{"formula": "Li5Ca9(BO3)7F2", "sg": "P1", "xc": "r²SCAN", "formation energy relative to the convex hull [meV per atom]": 5, "cohesive energy per atom [eV atom⁻¹]": 6.02, "D_calc [g/cm3]": 2.76}